GGA-PBEsol predicts that LaSc2In2N5 in No. 44 has an energy of formation of -0.95 eV/atom.
r²SCAN predicts that Ba2OTe in P4/nmm (+1.5% shear strain between [001] and [100]) has a mean distance to the nearest neighbour of 2.791 Å, a shortest distance from O to its first shell of neighbours of 2.445 Å and a longest distance from O to its first shell of neighbours of 2.702 Å.
r2SCAN+D3(BJ) predicts that Ta4Se3S5 in Cm has a theoretical band gap of 0.00 eV.
WC gives WRu2Zn in Fm-3m (at 5 GPa) a density of states within about 0.2 eV of the Fermi level of 0.155 states/eV per atom and a mean Fermi velocity of 5.232 10⁵ m/s.
rSCAN gives BaSrCa2Sb2O in No. 107 a mean electron mass of 0.20 m_e.
r²SCAN gives CaCoSn in No. 129 a theoretical band gap of 0.00 eV.
DFT-LDA predicts that Mg4GeSe5 in No. 87 has an energy of formation of -1.07 eV/atom.
PET-MAD-S 1.6 (machine-learned potential) gives Al7P2As2Sb3 in No. 119 a volume of 24.9 Å³/atom.
DFT-LDA gives Pt2SeS in No. 69 (uniaxial strain ∥ [100]: -0.75%) a volume of 19.2 Å³/atom.
GGA-PBEsol gives Ag2B2STe2Se in No. 5 a volume of 19.9 Å³/atom.
r2SCAN+rVV10 predicts that Mg2Zn2SnPbO8 in No. 12 has an energy of formation of -1.98 eV/atom.
r²SCAN predicts that HfRu2In in No. 225 has an electron-phonon coupling constant λ of 0.449 and an electrons' mean free path at 300 K of 4.153 nm.